bcc Ta was studied in AM05, where its density of states within about 0.2 eV of the Fermi level equals 1.294 states/eV per atom, its mean Fermi velocity equals 6.169 10⁵ m/s, its Drude plasma energy (mean over directions) equals 9.098 eV and its resistivity times mean free path, ρλ (mean over directions) equals 4.128 10⁻¹⁶ Ω m². When it is measured, the plasma energy is 6.2 eV.
Within r2SCAN, Ba2CdGeO5 (space group Pmm2, no. 25) is found to have a density of states within about 0.2 eV of the Fermi level of 0.148 states/eV per atom.
Within PBEsol, MnHgS2 (space group P3m1) (on the lattice of CdHgS2) (remark: doubtful) is found to have a density of states within about 0.2 eV of the Fermi level of 0.023 states/eV per atom and a spin polarisation near the Fermi level of 50.65 %.
Within TPSS, Pb2HfRuO6 (space group C2/m) is found to have a density of states within about 0.2 eV of the Fermi level of 0.286 states/eV per atom, a spin polarisation near the Fermi level of -99.11 % and a largest spin moment on one atom of 1.369 μB.
Within LDA, FPbSbSn (space group Amm2, no. 38) is found to have a density of states within about 0.2 eV of the Fermi level of 0.420 states/eV per atom and a mean Fermi velocity of 6.082 10⁵ m/s.
Within PBEsol, MoGe (space group P213) (on the lattice of RuGe) is found to have a density of states within about 0.2 eV of the Fermi level of 0.669 states/eV per atom.
B2 MgY (space group Pm-3m, no. 221) was studied in AM05, where its density of states within about 0.2 eV of the Fermi level equals 1.252 states/eV per atom and its mean Fermi velocity equals 2.894 10⁵ m/s.
Within PBEsol, ordered NiGe0.25Si0.75 (space group Pm, no. 6) (-3% biaxial strain in the (001) plane, other dimensions held) is found to have a density of states within about 0.2 eV of the Fermi level of 0.277 states/eV per atom, an energy relative to the unstrained cell of 31.59 meV/atom and a mean in-plane stress, positive in tension of -14.85 GPa.
Within revTPSS, Fe2CoPt2 (space group I4mm) is found to have a density of states within about 0.2 eV of the Fermi level of 0.681 states/eV per atom, a spin polarisation near the Fermi level of -38.94 % and a largest spin moment on one atom of 2.787 μB.
ordered Hf0.5Ti0.5N (space group P-6m2, no. 187) (+1% uniaxial strain along [1-100]) was studied in PW91, where its density of states within about 0.2 eV of the Fermi level equals 0.267 states/eV per atom.
Ag2In3 (space group P-3m1, no. 164) was studied in PBE, where its density of states within about 0.2 eV of the Fermi level equals 0.406 states/eV per atom.
Ba2MoNiSe6 (space group Fm-3m, no. 225) was studied in PBEsol, where its density of states within about 0.2 eV of the Fermi level equals 0.828 states/eV per atom and its spin polarisation near the Fermi level equals 18.00 %.